Calculated properties

TiZrC₂ (R3̄m), dilute Si dopant
functional: r2SCAN meta-GGA
solution energy of Si on the C site: 1.74 eV
enthalpy of solution of Si substituting for C at the solubility limit: 2.63 eV
misfit volume of substitutional silicon on the carbon sublattice: 11.3 Å3

Ti2GaC MAX phase (P63/mmc), dilute Si solute
functional: r2SCAN meta-GGA
solution energy of Si on the C site: 1.78 eV
enthalpy of solution of Si substituting for C at the solubility limit: 3.08 eV
misfit volume of substitutional silicon on the carbon sublattice: 12.3 Å3

TaTi₇C₈ (Fm3̄m), dilute Si dopant
functional: r2SCAN meta-GGA
solution energy of Si on the C site: 2.36 eV
enthalpy of solution of Si substituting for C at the solubility limit: 3.02 eV
misfit volume of substitutional silicon on the carbon sublattice: 10.5 Å3

V₂TiC₂ (Immm), dilute Si dopant
functional: r2SCAN meta-GGA
solution energy of Si on the C site: 2.95 eV
enthalpy of solution of Si substituting for C at the solubility limit: 4.25 eV
misfit volume of substitutional silicon on the carbon sublattice: 11.3 Å3

Ta₃ZrC₄ (I4/mmm), dilute Si dopant
functional: r2SCAN meta-GGA
solution energy of Si on the C site: 3.22 eV
enthalpy of solution of Si substituting for C at the solubility limit: 3.48 eV
misfit volume of substitutional silicon on the carbon sublattice: 11.3 Å3

V12Al3C8 (P63/mcm), dilute Si solute
functional: GGA-PBEsol
solution energy of Si on the C site: 2.61 eV
enthalpy of solution of Si substituting for C at the solubility limit: 3.90 eV
misfit volume of substitutional silicon on the carbon sublattice: 9.9 Å3

Hf2TiC3 (P-3m1), dilute Si solute
functional: r2SCAN meta-GGA
solution energy of Si on the C site: 1.84 eV
enthalpy of solution of Si substituting for C at the solubility limit: 2.46 eV
misfit volume of substitutional silicon on the carbon sublattice: 11.2 Å3

ZrAl4C4 (P-3m1), dilute Si solute
functional: r2SCAN meta-GGA
solution energy of Si on the C site: 1.86 eV
enthalpy of solution of Si substituting for C at the solubility limit: 2.46 eV
misfit volume of substitutional silicon on the carbon sublattice: 14.9 Å3